DFT results

HSE06 hybrid DFT run on Nb₂O₃ (C2/c), (110)-oriented surface, d_slab = 8.8 Å (remark: doubtful: it includes the strain energy of another functional's geometry) finished: surface formation energy = 1.84 J m-2
DFT-LDA run on Ni₂SnZr (Fm3̄m), (110)-oriented surface, d_slab = 4.4 Å finished: surface formation energy = 1.94 J m-2
r²SCAN+SOC run on Bi₂HgSn (Fm3̄m), (110)-oriented surface, d_slab = 10.8 Å (remark: doubtful: it includes the strain energy of another functional's geometry) finished: surface formation energy = 0.20 J m-2
rev-vdW-DF2 run on Pb₃S₂Sn₂Te₃ (Cm), (010)-oriented surface, d_slab = 8.7 Å (remark: doubtful: it includes the strain energy of another functional's geometry) finished: surface formation energy = 0.41 J m-2
PET-OMat-S (machine-learned potential) run on CuTi₃ (P4/mmm), (110)-oriented surface, d_slab = 4.0 Å finished: surface formation energy = 1.57 J m-2
MACE-MPA-0 (machine-learned potential) run on Ba₂INaO₆ (Fm3̄m), (110)-oriented surface, d_slab = 8.8 Å finished: surface formation energy = 0.90 J m-2
HSE06 hybrid DFT run on Fe₄Ni₃Pd₂Pt (P4mm), (110)-oriented surface, d_slab = 5.5 Å (remark: doubtful: it includes the strain energy of another functional's geometry) finished: surface formation energy = 1.77 J m-2
r²SCAN+SOC run on Ca₂RhZn₃ (P6₃/mmc), (101̄0)-oriented surface, d_slab = 4.6 Å (remark: doubtful: it includes the strain energy of another functional's geometry) finished: surface formation energy = 0.81 J m-2
HSE06 hybrid DFT run on Ag₂S₂Sr (P3̄m1), (0001)-oriented surface, d_slab = 6.9 Å finished: surface formation energy = 0.29 J m-2
r²SCAN+SOC run on CuInTe₂ (Pmn2₁), (100)-oriented surface, d_slab = 8.8 Å (remark: doubtful: it includes the strain energy of another functional's geometry) finished: surface formation energy = 0.29 J m-2
HSE06 hybrid DFT run on FeCo4 (I4/m), (101) surface, 7.6 Å film (remark: doubtful: it includes the strain energy of another functional's geometry) finished: surface formation energy = 2.45 J m-2
r²SCAN+D3(BJ)-ATM run on O₆SrTa₂ (P3̄1m), (112̄0)-oriented surface, d_slab = 5.3 Å finished: surface formation energy = 0.96 J m-2
r2SCAN meta-GGA run on Ti5TaCo4 (P4/mmm), (110) surface, 8.3 Å film (remark: doubtful) finished: surface formation energy = 2.27 J m-2
PET-OMat-S (machine-learned potential) run on Mg₂Si (Pnma), (010)-oriented surface, d_slab = 8.3 Å finished: surface formation energy = 0.81 J m-2
r2SCAN meta-GGA run on CoIrTi₄ (P4/mmm), (101)-oriented surface, d_slab = 11.5 Å finished: surface formation energy = 2.52 J m-2
DFT (PBEsol) run on Al₂Ge₂Sr₃ (Immm), (010)-oriented surface, d_slab = 12.0 Å finished: surface formation energy = 0.89 J m-2
HISS run on AgAl₂Zr₂ (P4/mbm), (100)-oriented surface, d_slab = 16.6 Å (remark: doubtful: it includes the strain energy of another functional's geometry) finished: surface formation energy = 1.99 J m-2
r2SCAN meta-GGA run on C14 Be₂Re, (101̄0)-oriented surface, d_slab = 11.3 Å finished: surface formation energy = 3.89 J m-2
DFT (PBEsol) run on CoGe₃Ti₄ (I4/mcm), (101)-oriented surface, d_slab = 6.6 Å finished: surface formation energy = 2.00 J m-2
EAM (force field) run on Fe₅Pd₂Pt₅ (C2/m), (100)-oriented surface, d_slab = 6.0 Å finished: surface formation energy = 2.42 J m-2
r2SCAN meta-GGA run on Cs2SbOF5 (I4mm), (100) surface, 9.5 Å film finished: surface formation energy = 0.14 J m-2
optPBE-vdW run on AuBa₂O₄ (I4/mmm), (001)-oriented surface, d_slab = 12.9 Å (remark: doubtful: it includes the strain energy of another functional's geometry) finished: surface formation energy = 0.62 J m-2
DFT (PBEsol) run on Ag₄Al₃ (R3̄m), (112̄0)-oriented surface, d_slab = 5.8 Å finished: surface formation energy = 1.12 J m-2
r2SCAN meta-GGA run on CaCu₂O₃ (Pmmn), (100)-oriented surface, d_slab = 8.1 Å finished: surface formation energy = 0.66 J m-2